Calculated properties

formula  case  theory  remark  core-level W 4f7/2 binding energy (from the Fermi level, calibrated to one measured line) [eV]  core-level W 4f7/2 binding-energy shift (relative to the substrate's own line) [eV]
clean W(110)  surface W atom (bonded to 10 W, and to 2 C of the adsorbate; level with the adsorbate-free surface's top heavy atom; one of 2 alike) beside reacted hexafluorobutadiene (split into 3 × F (on W) and C4F3 (on W)), coverage 0.88 per nm²  PBEsol ΔSCF on r2SCAN+rVV10 geometries  its lab check passed, but had no case like this; other products may be lower  31.16  -0.23